Calculated properties

[PET-OMat-S (machine-learned potential)] Mn4H5 (P-42m): second-order elastic constant C11 = 78.51 GPa, second-order elastic constant C12 = 86.86 GPa, second-order elastic constant C13 = 107.8 GPa, second-order elastic constant C33 = 198.6 GPa, second-order elastic constant C44 = -8.07 GPa
[PBE+D3(BJ)] AlB2-type calcium disilicide (P6/mmm) (remark: doubtful: the cell is unstable against strain in DFT): second-order elastic constant C11 = 77.52 GPa, second-order elastic constant C12 = 114.2 GPa, second-order elastic constant C13 = 31.35 GPa, second-order elastic constant C33 = 86.98 GPa, second-order elastic constant C44 = 47.24 GPa
[rigid-ion Morse (force field)] CaZn3O4 (P3m1): second-order elastic constant C11 = 147.7 GPa, second-order elastic constant C12 = 91.54 GPa, second-order elastic constant C13 = 94.51 GPa, second-order elastic constant C33 = 201.9 GPa, second-order elastic constant C44 = -8.02 GPa
[MACE-MPA-0 (machine-learned potential)] Ga2Al3N4As (R3m): second-order elastic constant C11 = 222.8 GPa, second-order elastic constant C12 = 94.42 GPa, second-order elastic constant C13 = 49.79 GPa, second-order elastic constant C33 = 160.0 GPa, second-order elastic constant C44 = -2.27 GPa
[MACE-MPA-0 (machine-learned potential)] TbCd2Ga (Fm-3m): second-order elastic constant C11 = 40.68 GPa, second-order elastic constant C12 = 50.83 GPa, second-order elastic constant C44 = 17.80 GPa
[PET-OMat-S (machine-learned potential)] Cd2BiCl (R-3m): second-order elastic constant C11 = 19.48 GPa, second-order elastic constant C12 = 39.09 GPa, second-order elastic constant C13 = 28.16 GPa, second-order elastic constant C33 = 46.00 GPa, second-order elastic constant C44 = -2.05 GPa
[PET-OMAD-S (machine-learned potential)] LiAg2CuSe2 (P-6m2): second-order elastic constant C11 = 86.94 GPa, second-order elastic constant C12 = 90.69 GPa, second-order elastic constant C13 = 65.90 GPa, second-order elastic constant C33 = 70.27 GPa, second-order elastic constant C44 = -0.59 GPa
[MACE-MPA-0 (machine-learned potential)] SnSiO3 (R32): second-order elastic constant C11 = 247.0 GPa, second-order elastic constant C12 = 179.3 GPa, second-order elastic constant C13 = 119.1 GPa, second-order elastic constant C33 = 279.3 GPa, second-order elastic constant C44 = -4.13 GPa
[DFT (PBE)] PbZnSSe (P3m1) (remark: doubtful: the cell is unstable against strain in DFT): second-order elastic constant C11 = 56.28 GPa, second-order elastic constant C12 = 25.80 GPa, second-order elastic constant C13 = 26.38 GPa, second-order elastic constant C33 = 56.31 GPa, second-order elastic constant C44 = -13.23 GPa
[DFT (PBE)] Re2CoSi (F-43m) (remark: doubtful: the cell is unstable against strain in DFT): second-order elastic constant C11 = 258.3 GPa, second-order elastic constant C12 = 278.2 GPa, second-order elastic constant C44 = 81.78 GPa
[DFT (PBE)] Cu (Fm-3m) (remark: doubtful): second-order elastic constant C11 = 171.9 GPa, second-order elastic constant C12 = 120.7 GPa, Poisson's ratio (Voigt–Reuss–Hill average) = 0.340, vL (polycrystal) = 4.830 km s⁻¹; vs measured: C11 168 GPa (single crystal, 300 K), C12 121.4 GPa (cubic, single crystal, 298 K), Poisson's ratio 0.343 (annealed), longitudinal speed of sound 4759 m/s (293 K)
[DFT-LDA] ZrSiC2 (P3m1) (remark: doubtful: the cell is unstable against strain in DFT): second-order elastic constant C11 = 297.1 GPa, second-order elastic constant C12 = 103.7 GPa, second-order elastic constant C13 = 110.9 GPa, second-order elastic constant C33 = 354.5 GPa, second-order elastic constant C44 = -15.01 GPa